Calculated properties

Mg$_{2}$Cd$_{3}$ZnSe$_{6}$ (Cm), neutral vacancy on the Mg sublattice (site 2 of 2), supercell of 36 atoms
functional: DFT-LDA
remark: doubtful: the moment doesn't fit the electron count, so bands are partly filled on this k-mesh
M$_{tot}$ per cell: 0.993 Bohr magnetons
highest spin magnetic moment among all atomic sites: 0.109 Bohr magnetons

ordered KLiSe$_{0.5}$Te$_{0.5}$ (P4mm), substitutional P impurity at the Te site, substitution level 1/4
functional: DFT (r2SCAN)
M$_{tot}$ per cell: 1 Bohr magnetons
highest spin magnetic moment among all atomic sites: 0.498 Bohr magnetons